According to r²SCAN+rVV10, CsCuPS3 (P21/c, no. 14) has an electron effective mass me* at 15° to [101] of 0.69 m_e, an electron effective mass along b of 1.8 m_e and an electron effective mass me* at 10° to [10−1] of 2.7 m_e.
According to DFT (r2SCAN), Sc2CrHfS6 (R3, no. 146) has an effective mass of conduction electrons within the a–b plane of 2.9 m_e and an electron effective mass along the c axis of 4.3 m_e.
According to r²SCAN+rVV10, K2P (R-3m) has an effective mass of conduction electrons within the a–b plane of 0.27 m_e and an electron effective mass along the c axis of 0.56 m_e.
According to DFT (r2SCAN), RbY(SO4)2 (P-3) has an effective mass of conduction electrons within the a–b plane of 2.0 m_e and an electron effective mass along the c axis of 6.2 m_e.